{"formula": "(100) 180° domain wall in tetragonal PbTi0.583Zr0.417O3", "case": "a random 180-site arrangement, no configurational averaging", "xc": "r²SCAN+rVV10", "mean bond distance around Pb atoms in the domain interior [Å]": 2.722, "mean bond distance around Ti atoms in the domain interior [Å]": 1.966, "mean bond distance around Zr atoms in the domain interior [Å]": 2.102, "mean bond length dav of Pb in the domain-wall layer [Å]": 2.811, "mean bond length dav of Ti in the domain-wall layer [Å]": 1.992, "mean bond length dav of Zr in the domain-wall layer [Å]": 2.103}